{"compound": "3C-silicon carbide", "space_group": "F-43m, no. 216", "system": "silicon self-interstitial, 3C polytype, charge +2, spin 1, about C3v symmetry, nucleus: Si with 4 C at 1.83 Å and 6 Si at 2.38 to 2.40 Å, part of the defect and with the most spin", "method": "HSE06", "remark": "the ground state is unsure; the cell is far too small for this state; the isotropic part lacks core polarization", "isotropic ²⁹Si hyperfine coupling a [MHz]": -2.16, "axial ²⁹Si hyperfine coupling b (A∥ = a + 2b) [MHz]": 1.07}